{"compound": "WCo4", "space_group": "I4/m", "method": "rev-vdW-DF2", "density of states within about 0.2 eV of the Fermi level [states/eV per atom]": 1.347, "spin polarisation near the Fermi level [%]": -23.73, "largest spin moment on one atom [μB]": 0.962}
{"compound": "In1 Mn2 Rh3", "space_group": "P4/mmm", "method": "LAK", "density of states within about 0.2 eV of the Fermi level [states/eV per atom]": 0.619, "spin polarisation near the Fermi level [%]": 39.29, "largest spin moment on one atom [μB]": 3.998}
{"compound": "Sn1 Zr2", "space_group": "I4/mmm", "method": "LDA", "density of states within about 0.2 eV of the Fermi level [states/eV per atom]": 0.728}
{"compound": "Au1 Bi1 Pb1", "space_group": "P3m1", "method": "PBEsol", "density of states within about 0.2 eV of the Fermi level [states/eV per atom]": 0.458, "mean Fermi velocity [10⁵ m/s]": 9.482}
{"compound": "Ba1 Mn2 N1 P1", "space_group": "Cmcm", "method": "r²SCAN", "remark": "not the ground state; doubtful: it relaxed to a cell whose proportions differ from the given one's by over 8%", "density of states within about 0.2 eV of the Fermi level [states/eV per atom]": 0.561, "spin polarisation near the Fermi level [%]": -41.88, "largest spin moment on one atom [μB]": 4.220}
{"compound": "Mo2 Se6 Sn1", "space_group": "Cm", "method": "TM", "density of states within about 0.2 eV of the Fermi level [states/eV per atom]": 0.304}
{"compound": "ScMnPd6", "space_group": "P4/mmm", "method": "r²SCAN", "density of states within about 0.2 eV of the Fermi level [states/eV per atom]": 0.776, "spin polarisation near the Fermi level [%]": -12.88, "largest spin moment on one atom [μB]": 4.299, "orbital moment of the most magnetic element [μB]": 0.005}
{"compound": "MoC", "space_group": "F-43m", "method": "r²SCAN", "density of states within about 0.2 eV of the Fermi level [states/eV per atom]": 0.623, "mean Fermi velocity [10⁵ m/s]": 3.713, "shear modulus (Hill average) [GPa]": 36.98, "Young's modulus (Hill average) [GPa]": 105.7, "energy relative to the WC type structure [meV/atom]": 577.3, "Poisson's ratio (Hill average)": 0.429, "lab value": "MoC (phase not stated): Poisson's ratio 0.2038 (298 K, sample density 7.60 g/cm3, not fully dense)"}